compound; system; method; remark; result
Ni atom inserted into amorphous Zn2SiO4; ground-state site in each structural model, averaged over models; r2SCAN+rVV10 on r2SCAN geometries; "not checked against measurements; a learned potential made the glass; inside a band"; trap level E_t − E_v (2+/3+) -0.05 eV
α-cristobalite SiO2(101) with 4.9 single silanols per nm²; band of the bend of OH bonded to Hf (one mode per cell) at the reacting site after the step Hf-O-H* + SiH(NMe2)3 → Hf-O-SiH(NMe2)2* + HNMe2 (earlier: HfCl4 binds at O-H and loses Cl as HCl, then H2O replaces the grafted group's Cl with OH, releasing HCl (three times)), 1.6 nm² cell; PBEsol; "such values missed their lab check in r2SCAN+rVV10; the product may have lower forms; less sure, as it couples to atoms that were held"; harmonic frequency ω 636 1/cm